DFT results

RPBE//rev-vdW-DF2 gives cyclo[C(CH2CH3)CH(O)CHCHCH] adsorbed on Rh(100) (remark: the same calculation in rev-vdW-DF2 missed its lab check) a formation energy relative to CH4(g), H2O(g) and H2(g) of 8.24 eV.
optB88-vdW//rev-vdW-DF2 predicts that AlCl2 adsorbed on Al/Cu-terminated η2-CuAl(001) (axes b < c < a) (remark: the same calculation in rev-vdW-DF2 missed its lab check) has a formation energy w.r.t. Al(s) + HCl(g) + H2(g) of -3.54 eV.
r2SCAN predicts that an O vacancy near the interface of amorphous Al2O3 on ZnO(11-20) (5.3 Å into the amorphous Al2O3 from interface 2, at a site bonded to 3 Al, Fermi level at the VBM of ZnO, against O2 molecules) (remark: one site in one model; not checked against measurements) has a formation energy, charge state +1 of 4.67 eV and a formation energy, charge state 0 of 6.37 eV.
r2SCAN gives O_i near the a-HfO2/a-In2O3 interface (1.4 Å deep in amorphous In2O3 measured from interface 1, +2 state with 2 In and 1 O neighbours, -2 state with 4 In neighbours, E_F = E_VBM of a-In2O3, relative to free O2 molecules) (remark: one site in one model; not checked against measurements) a formation energy, charge state 0 of 0.66 eV.
HSE06 predicts that H interstitial near the interface of SiO2 and Si0.75Ge0.25(001) strained to Si (0.9 Å into the amorphous SiO2 from interface 2, bonded to 1 O at charge +1, bonded to 1 Si at charge -1, Fermi level at the VBM of Si0.75Ge0.25, against H2 molecules) (remark: one site in one model; its rebonding leaves an atom further out short of a bond; not checked against measurements) has a formation energy, charge state 0 of 1.36 eV.
r2SCAN+rVV10//rev-vdW-DF2 predicts that CCC on Al/Cu-terminated θ-CuAl2(101) (remark: the same calculation in rev-vdW-DF2 missed its lab check; the surface itself rearranges) has a formation energy referenced to gas-phase CH4 and H2 of 6.38 eV.
optB88-vdW//rev-vdW-DF2 gives CH3CHI on the (111) surface of iridium precovered with 7.8 chlorine atoms per nm² (1.03 nm² surface supercell) (remark: the same calculation in rev-vdW-DF2 missed its lab check on clean surfaces; the search may have missed a lower arrangement of the layer) a formation energy relative to CH4(g), HI(g) and H2(g) of 1.60 eV.
RPBE//rev-vdW-DF2 predicts that Al(CH3CH(CH2)CH3) adsorbed on Al-terminated NiAl(100) (remark: the same calculation in rev-vdW-DF2 missed its lab check) has a formation energy w.r.t. Al(s) + CH4(g) + H2(g) of 2.11 eV.
r2SCAN gives N_O point defect close to the interface of amorphous SiO2 on amorphous InGaZnO4 (6.5 Å into the amorphous InGaZnO4 from interface 1, at a site bonded to 1 Ga + 1 In + 1 Zn, Fermi level at the VBM of amorphous InGaZnO4, against N2 molecules and O2 molecules) (remark: one site in one model; includes a wider rearrangement of the stack; not converged with the cell's size; an unsure charge correction; not checked against measurements) a formation energy, charge state +4 of -0.63 eV and a formation energy, charge state +3 of 1.04 eV.
rev-vdW-DF2 gives Al(CH3)2 on the Al/Ru-terminated (110) surface of RuAl (remark: this method missed its lab check; some starts fell apart, so it may be short-lived) a formation energy w.r.t. Al(s) + CH4(g) + H2(g) of -0.46 eV.
RPBE//rev-vdW-DF2 gives SiOC(CH3)(CHC(CH3)(O)) on the Co/Si termination of CoSi2(110) (remark: the same calculation in rev-vdW-DF2 missed its lab check) a formation energy ΔE_f with respect to gaseous CH4, H2O, SiH4 and H2 of 5.84 eV.
HSE06 gives Si_Al point defect close to the interface of amorphous Al2O3 on amorphous InGaZnO4 (0.9 Å into the amorphous Al2O3 from interface 1, at a site bonded to 4 O, Fermi level at the VBM of amorphous InGaZnO4, against Si and fcc Al) (remark: one site in one model; a hybrid's energy for a metal is a doubtful reference; not checked against measurements) a formation energy, charge state +1 of -1.59 eV.
rev-vdW-DF2 predicts that Al(CH3) on Al-terminated γ-TiAl(110) with 11.0 C nm⁻² preadsorbed (1.37 nm² surface supercell) (remark: this method missed its lab check on clean surfaces; the surface itself rearranges; the layer rearranges into a lower form than its reference; may include a further rebuilding of the surface) has a formation energy w.r.t. Al(s) + CH4(g) + H2(g) of -0.86 eV and a change in adsorption energy relative to the clean surface (positive = weaker binding) of -0.57 eV.
HISS gives an O vacancy in amorphous In-Ge oxide (In:Ge = 5:1) (mean over sites, Fermi level at the conduction band minimum, against ½O2) (remark: a learned potential made the glass; not checked against measurements) a formation energy of the defect in the +2 charge state of 3.34 eV.
r2SCAN gives As replacing Ga near the interface between pseudomorphic In0.5Ga0.5As and the InP(001) substrate (2.3 Å into the In0.5Ga0.5As from interface 1, at a site bonded to 4 As, Fermi level at the VBM of In0.5Ga0.5As, against grey As and α-Ga) (remark: one site in one model; not checked against measurements) a formation energy, charge state +2 of 2.03 eV, a formation energy, charge state +1 of 1.96 eV and a formation energy, charge state 0 of 2.20 eV.
r2SCAN gives an In vacancy near the interface of HfO2 on In-terminated InAs(001) (3.5 Å into the InAs from interface 2, the lower cation-terminated (001) face of InAs against HfO2, at a site bonded to 4 As, Fermi level at the VBM of InAs, against tetragonal In) (remark: one site in one model; not converged with the cell's size; not checked against measurements) a formation energy, charge state -1 of 3.07 eV.
r2SCAN predicts that an Al vacancy near the interface of SiO2 on the polar faces of Al0.25Ga0.75N (5.8 Å into the Al0.25Ga0.75N from interface 1, the metal face, (0001), of Al0.25Ga0.75N against SiO2, at a site bonded to 4 N, Fermi level at the VBM of Al0.25Ga0.75N, against fcc Al) (remark: one site in one model; not checked against measurements) has a formation energy, charge state 0 of 9.36 eV and a formation energy, charge state -1 of 10.44 eV.
HISS gives a-InGaZnO (In:Ga:Zn = 4:2:3) with one O atom replaced by Cl (in place of an O atom that had three In neighbors at 2.05, 2.10 and 2.11 Å, Fermi level at the bottom of the conduction band, with 1/2 Cl2 and 1/2 O2 as references) (remark: a learned potential made the glass; not checked against measurements; one site in one model; includes a lasting rearrangement of the glass) a formation energy of the defect in the +1 charge state of 1.96 eV.
optB88-vdW//rev-vdW-DF2 predicts that cyclo[CH2CHCHCHCHCH] adsorbed on Ru(0001) precovered with 5.9 Cl per nm² (1.02 nm² surface supercell) (remark: the same calculation in rev-vdW-DF2 missed its lab check on clean surfaces) has a formation energy referenced to gas-phase CH4 and H2 of 5.41 eV and a change in adsorption energy relative to the clean surface (positive = weaker binding) of 1.36 eV.
optB88-vdW//rev-vdW-DF2 gives MoBr2 on the (110) surface of molybdenum precovered with 6.2 bromine atoms per nm² (1.12 nm² surface supercell) (remark: the same calculation in rev-vdW-DF2 missed its lab check on clean surfaces) a formation energy w.r.t. Mo(s) + HBr(g) + H2(g) of -1.47 eV and a change in adsorption energy relative to the clean surface (positive = weaker binding) of 1.94 eV.
HISS gives interstitial C near the interface of SiO2 on 4H-SiC(1-100) (0.6 Å into the amorphous SiO2 from interface 2, bonded to 1 O + 1 Si at charge +2, bonded to 3 Si at charge -2, Fermi level at the VBM of 4H-SiC, against graphite) (remark: one site in one model; not checked against measurements) a formation energy, charge state +2 of 3.65 eV, a formation energy, charge state +1 of 3.60 eV and a formation energy, charge state 0 of 4.55 eV.
HSE06 gives Zn_Al point defect close to the interface of amorphous Al2O3 on amorphous In3GaZn2O8 (0.7 Å into the amorphous Al2O3 from interface 2, at a site bonded to 5 O, Fermi level at the VBM of amorphous In3GaZn2O8, against hcp Zn and fcc Al) (remark: one site in one model; a hybrid's energy for a metal is a doubtful reference; not checked against measurements) a formation energy, charge state 0 of 5.93 eV and a formation energy, charge state -1 of 6.11 eV.
HISS gives a silicon vacancy close to the Si(001)/Si2N2O interface (3.5 Å inside the Si as measured from interface 2, site with 4 bonds to Si, E_F = 0 (VBM of Si), relative to elemental Si) (remark: one site in one model; includes a wider rearrangement of the stack; the carrier is trapped on other atoms nearby; not checked against measurements) a formation energy, charge state -1 of 4.06 eV.
RPBE//rev-vdW-DF2 gives SiI2CH3 on the Si/Ti-terminated (0001) surface of Ti5Si3 (remark: the same calculation in rev-vdW-DF2 missed its lab check; the program warned about an electronic state) a formation energy ΔE_f with respect to gaseous CH4, SiH4, HI and H2 of -2.56 eV.